Calculated properties

Compound	Case	Functional	Remark	Average ECN of Gd	Average Gd bond length [Å]	⟨q$_{Bader}$⟩ of Gd [e]	d$_{min}$(Gd–Gd) [Å]	Distance from the O vacancy to the nearest Gd atom [Å]	Mean change of the bond vectors well away from the dopants [Å]
Pca2_1 ZrO$_{2}$ (100) slab in vacuum (6 cation layers)	clean 1×2 slab, polar direction c, 1 V_O and 2 substitutional Gd on Zr sites per 51 Å² cell, dopants in cation layer 2 (surface = 1)	r2SCAN+rVV10	not checked against measurements; the doped film is only metastable	6.0	2.268	2.08	3.70	1.98	0.03